| formula | space group | case | functional | remark | result |
|---|---|---|---|---|---|
| a-In–Ga–Zn–O with cation ratio In:Ga:Zn = 1:1:2 | - | Ga atom (neighbours O at 1.82, 1.83, 1.85 and 1.88 Å; nearest metal Ga at 3.11 Å; 4.9 Å from the defect) at an O vacancy (charge +1; the missing O was bonded to 1 In, 1 Ga and 2 Zn; nearest metals Zn at 2.2 Å, Ga at 2.3 Å, In at 2.5 Å, Zn at 2.7 Å and Zn at 2.9 Å) | r2SCAN | not checked against measurements; a learned potential made the glass; this method's Ga and In couplings were 30 to 70% too small in two measured radicals; the isotropic part lacks core polarization; this form is never the stable one in HSE06 | isotropic component of the ⁶⁹Ga hyperfine coupling tensor 44.4 MHz; smallest-magnitude ⁶⁹Ga A-tensor principal value 42.6 MHz; principal ⁶⁹Ga HFCC (middle in magnitude) 42.8 MHz; principal value of A(⁶⁹Ga) with the largest magnitude 47.8 MHz |
| reaction 3/2 [Al(N(CH3)2)3]2(g) + Ni(CH2CHCH2)2(g) + 5/2 H2(g) → NiAl(s) + 2 Al(CH2CHCH2)(N(CH3)2)2(g) + 5 HN(CH3)2(g) | - | - | optB88-vdW//rev-vdW-DF2 | this method missed its lab check, putting depositions too far uphill | electronic energy of reaction 2.66 eV; reaction free energy at 200 °C with each gas at 1 bar 0.46 eV; reaction free energy at 300 °C with each gas at 1 bar -0.06 eV; reaction free energy at 400 °C with each gas at 1 bar -0.58 eV |
| ordered Si0.5Ge0.5 | F-43m | Si recoil, 4-fold coordinated by Ge, 144 atoms in the cell, 0 K, knock-on direction ≈3° from [-1-1-1] and 68° from an outward bond vector, Ge atom 4.1 Å ahead and 2.1 Å off that line | r²SCAN molecular dynamics | not checked against measurements; from the kinematics of one head-on collision with a free atom | E_min of H ions to transfer E_d (any surviving defect) 71.2 eV; E_min of He ions to transfer E_d (any surviving defect) 21.8 eV; E_min of B ions to transfer E_d (any surviving defect) 11.9 eV; E_min of F ions to transfer E_d (any surviving defect) 9.89 eV; E_min of Ar ions to transfer E_d (any surviving defect) 9.82 eV; E_min of As ions to transfer E_d (any surviving defect) 12.0 eV |
| ZrO2 (polar orthorhombic Pca2₁) doped with Ca on 3.12% of the cation sublattice and charge-balanced by vacancies on 1.56% of O sites | - | (111) film with ε_xx = ε_yy = -2% in the film plane, one Zr31CaO63 SQS supercell, homogeneous reversal, former spacer layers carrying the polarization afterwards and former polar layers acting as spacers | HSE06 on r²SCAN+rVV10 geometries | - | calculated E_gap (at the transition state) 5.2 eV |
| a-In–Ga–Zn–O with cation ratio In:Ga:Zn = 10:1:1 | - | O atom (bonded to 3 In; to 3 In and 1 Zn without the defect; 2.75 Å from the defect) at an O vacancy (charge 0; the missing O was bonded to 3 In; nearest metals In at 1.8 Å, In at 2.3 Å, In at 2.3 Å, In at 3.1 Å and In at 3.6 Å) | LAK on r²SCAN geometries | such values missed their lab check; a learned potential made the glass; it may ionize in a larger cell | ¹⁷O quadrupolar coupling constant C_Q 3.01 MHz |
| gas-phase elimination of atomic chlorine from C2H3Cl⁺ yielding C2H3⁺ | - | parent molecule: chloroethylene | ωB97M-V//ωB97X-D3(BJ) | not checked against measurements | dissociation energy D_0 2.78 eV |
| breakdown of IrCl(CO)2 already adsorbed on iridium (111) into IrCl(CO)* and CO* | - | - | harmonic transition-state theory on r²SCAN+rVV10//rev-vdW-DF2 | the same calculation in rev-vdW-DF2 missed its lab check on barriers | log10(k_1/s⁻¹), forward step, T = 200 °C 9.0; log10(k_1/s⁻¹), forward step, T = 300 °C 9.7; log10(k_1/s⁻¹), forward step, T = 400 °C 10.3; log10 of the reverse rate constant in s⁻¹ at 300 °C, per site at unit coverages 5.4 |
| monoclinic hafnium(IV) oxide | P21/c | interstitial Hf, spin magnetic moments of 0 and 1 μB in charge states +2 and +1, respectively | r2SCAN | a lower electronic state was found; such values missed their lab check | E_rel (q = +2, from the q = +1 geometry) 0.78 eV; Huang-Rhys parameter for charge state +2, from the relaxed geometry of charge state +1 23; accepting-mode phonon energy ħΩ for charge state +2, along the +2/+1 configuration coordinate 25 meV; E_rel (q = +1, from the q = +2 geometry) 0.75 eV; Huang-Rhys parameter for charge state +1, from the relaxed geometry of charge state +2 22; accepting-mode phonon energy ħΩ for charge state +1, along the +2/+1 configuration coordinate 25 meV |
| SiH2CH2CHCH2(ads) → SiHCH2CHCH2(ads) + H(ads) on Si-terminated PtSi(011) (axes b < a < c) | - | - | optB88-vdW//rev-vdW-DF2 | the same calculation in rev-vdW-DF2 missed its lab check | forward activation barrier from the adsorbed reactant 0.37 eV |
| dissociation of adsorbed CH3C(N)CHO into adsorbed CH3C(CH)N and O on Cu(111) | - | - | rev-vdW-DF2 | not checked against measurements | energy of reaction with all species adsorbed separately 0.99 eV |
| gas-phase EI fragmentation FCO + e⁻ → [CO]⁺ + F + 2e⁻ | - | - | CCSD(T)//ωB97X-D3(BJ) | not checked against measurements | 0 K thermochemical limit for the reaction 15.40 eV |
| a-InGaZnO4 model prepared by cooling at 270 K/ps | - | In atom (neighbours O at 2.12, 2.21, 2.22, 2.25 and 2.46 Å; H at 1.79 Å; nearest metal Ga at 3.09 Å; 1.79 Å from the defect) at an O vacancy holding two H (charge 0; as two H on metals; the missing O was bonded to 2 In, 1 Ga and 1 Zn; nearest metals Ga at 1.8 Å, In at 2.2 Å, In at 2.3 Å, Zn at 2.3 Å and In at 3.6 Å) | r2SCAN | not checked against measurements; a learned potential made the glass; with the core hole its sign may differ | In 1s binding energy shift in the initial-state approximation, relative to the In mean in the pristine film -0.34 eV; initial-state In 1s core-level binding energy shift relative to the same atom in the defect-free structure -0.24 eV |
| wurtzite AlN co-doped with Mg (16.7% of cation sites) and Zr (16.7% of cation sites) | - | (0001) film, ε_xx = ε_yy = 0%, single SQS cell (Al32Mg8Zr8N48) | HSE06 on r²SCAN+rVV10 geometries | this method missed its lab check | calculated E_gap (counting any defect levels) 3.2 eV |
| individual W atom on a free-standing 1H-MoTe2 monolayer in which O occupies one Te site of the upper Te plane | - | - | RPBE on r²SCAN+rVV10 geometries | the same calculation in r2SCAN+rVV10 missed its lab check; the top is a crossing of two electronic states | penetration transition-state energy vs. free atom -0.33 eV; energy relative to an adatom on the pristine sheet at the transition state for passing through 0.74 eV |
| Si2H6 on hydroxylated hexagonal La2O3(0001) at 10.0 OH nm⁻² | - | 0.83 intact molecules per nm² | r²SCAN+rVV10 | one of several forms of this termination; the surface is metastable, as it has a lower form; some Bader basins are ill defined | adsorbate charge state from Bader charge analysis (net charge, electron gain negative) -0.02 e |
| a free-standing (101) film of 6 cation layers cut from tetragonal (P42/nmc) HfO2 | - | indexed on a 3.6 × 3.6 × 5.2 Å cell, bare, doped with 1 Ti for Hf per 45 Å² cell, dopants in the second cation layer | LDA on r²SCAN+rVV10 geometries | not checked against measurements; the doped film is only metastable | dopant solution energy (rutile TiO2 consumed, monoclinic HfO2 formed) 0.100 eV per Ti; ΔE_vac(doped) − ΔE_vac(undoped) with ΔE_vac taken as dopant-side face minus far face -0.01 eV |
| gaseous MoI4 | - | 10 Pa in 100 Pa of N2 | unimolecular rate theory on ωB97M(2)//PBE0-D3(BJ) | the same calculation in ωB97M-V missed its lab check on main-group rates | log10 of the upper limit to the total single-step unimolecular decomposition rate in s⁻¹ at 100 °C -16.0; log10 of the upper limit to the total single-step unimolecular decomposition rate in s⁻¹ at 200 °C -9.8; log10 of the upper limit to the total single-step unimolecular decomposition rate in s⁻¹ at 300 °C -5.9; log10 of the upper limit to the total single-step unimolecular decomposition rate in s⁻¹ at 400 °C -3.2; lower bound on the temperature at which the total one-step unimolecular decomposition rate reaches 0.01 s⁻¹ 460 °C |
| polar o-phase (Pca21) Hf0.5Zr0.5O2 (001) layer between two grounded Cu (001) contacts | - | 8 cation monolayers, chemically ordered, fcc Cu epitaxially strained to the ferroelectric, atomically sharp interfaces, monodomain, P referenced to the Fm-3m fluorite phase, layers counted along P | r²SCAN+rVV10 | not checked against measurements | out-of-plane polar cation–anion displacement in cation layer 2 0.30 Å; out-of-plane polar cation–anion displacement in cation layer 3 0.31 Å; out-of-plane polar cation–anion displacement in cation layer 4 0.31 Å; out-of-plane polar cation–anion displacement in cation layer 5 0.31 Å; out-of-plane polar cation–anion displacement in cation layer 6 0.32 Å; out-of-plane polar cation–anion displacement in cation layer 7 0.33 Å |
| lone Co atom on a substrate-free pristine 1T-HfSe2 single layer | - | - | RPBE on r²SCAN+rVV10 geometries | the same calculation in r2SCAN+rVV10 missed its lab check | E_b at the lowest-energy site, relative to the free atom (positive = bound) 3.13 eV; penetration transition-state energy vs. free atom -1.49 eV |
| a-SiO2 slab with 4.1 surface OH per nm² | - | tricarbonyl(trimethylenemethane)ruthenium adsorbed on a full inhibitor layer of CF3COOH (bound by CF3COOH + OH* → C2O2F3* + H2O; 3.4 per nm²), less one molecule per cell,, 1.45 nm² periodic slab, gas held at 10 Pa | transition-state theory on HSE06-D3(BJ)//r²SCAN+rVV10 | not checked against measurements; one patch of a glass that a learned potential made; the slab has a lower form; with estimated vibrations | log10(equilibrium coverage) of the molecularly adsorbed species at 250 °C, as a fraction of sites and with reactions neglected -8.7 |
| CH3O(a) → CH3(a) + O(a) on the Al-terminated (110) face of Al3Ti | - | - | rev-vdW-DF2 | not checked against measurements | energy of reaction with all species adsorbed separately -1.06 eV |
| phosphosilicate glass with one P to eight Si (modelled as Si32P4O74) | - | reaction P-O + NH3 → P-NH2 + H-O of one molecule with one P-O bond, at one 1.59 Å bond picked for a low transition state, with the attacked P bonded to 4 O, and the leaving O to 2 P at an angle of 132° to the bond | PBE0-D3(BJ) on r²SCAN+rVV10 geometries | barely checked against measurements; the glass is a bond-switching model; probably about 0.2 eV too low, to judge by coupled cluster on molecules; the highest of 2 saddles; a higher saddle may lie on the way | reaction barrier measured from the free molecule and the empty glass 1.11 eV; energy barrier relative to the most stable pre-reaction complex at the bond 1.42 eV |
| Cu3Au-type Rh3Hf | - | - | PBEsol + Boltzmann transport | the same calculation in r2SCAN missed its lab check | phonon-limited electron mean free path at 295 K, calculated as ρλ divided by the phonon-limited resistivity 6.41 nm; current-weighted mean electron scattering length λ_mfp at 295 K 7.87 nm |
| polar orthorhombic (Pca21) HfO2 with 6.25% Si on the cation sites, the dopants filling adjacent cation planes in turn, normal to the b axis | - | unstressed, Hf30Si2O64 simulation cell, uniform polarization switching through a tetragonal intermediate structure | r²SCAN+rVV10 | not checked against measurements | total energy change on polarization reversal with the dopant configuration frozen 0.4 meV per formula unit; switched charge density along c divided by two (P_s) 42.0 μC/cm² |